Computed values

According to HSE06@PBE, NaLiGe2Ta2O10 (C2, no. 5) (under 4 GPa) has a calculated Eg (direct) of 5.411 eV.